DFT results

Calculations on the gas-phase dissociative electron attachment e⁻ + AlOF2 → AlOF⁻ + F with r2SCAN-D4//ωB97X-D3(BJ) (remark: not checked against measurements) yield a thermochemical threshold energy at 0 K of 3.29 eV.

With PBE0-D3(BJ)//ωB97X-D3(BJ), we obtain for the gas-phase ion-pair formation e⁻ + ZrCl3(OSiMe3) → ZrCl3⁻ + OSiMe3⁺ (rearranged) + e⁻ (remark: not checked against measurements; a ground state's spin is unsure) a thermochemical threshold energy at 0 K of 10.41 eV.

With B2GP-PLYP-D3(BJ)//ωB97X-D3(BJ), we obtain for the electron-attachment-induced fragmentation of vapor-phase HfCl3 into HfCl2⁻ and neutral Cl (remark: not checked against measurements) a thermochemical threshold energy at 0 K of 3.86 eV.

Calculations on the gas-phase dissociative electron attachment e⁻ + OiPr → MeCHO + CH3⁻ (parent molecule: isopropoxyl radical) with B2GP-PLYP-D3(BJ)//ωB97X-D3(BJ) (remark: not checked against measurements) yield a thermochemical threshold energy at 0 K of 0.21 eV.